{"formula": "Fe2Ir3RhPt3", "sg": "Cm", "xc": "DFT-PBEsol", "remark": "not the ground state", "density of states within about 0.4 eV of the Fermi level [states/eV per atom]": 1.125, "spin polarisation near the Fermi level [%]": 2.91, "largest spin moment on one atom [μB]": 2.781, "energy of mixing from Fe2Ir4Pt3 and Fe2Rh4Pt3 in the C2/m structure [meV/atom]": -7.967}